{"compound": "tetragonal MgLi2GeTe4", "space_group": "I-4, tetragonal", "system": "biaxially strained by +1% in the (001) plane", "method": "r2SCAN", "strain normal to the (001) plane [%]": -1.347}